Simulation summary

4H-SiC, Be_{C}, 4H, C(k) site, q = -2, defect concentration 1×10²⁰ cm⁻³, free-carrier scattering neglected, directionally averaged by PBEsol (partly with r2SCAN force constants) + T-matrix and Boltzmann transport (remark: the same calculation in r2SCAN missed its lab check on dopants that give free carriers; the change in the bonds probably reaches beyond the atoms calculated) -> lattice thermal conductivity at 300 K with defect scattering from the mass difference only 423 W/(m K)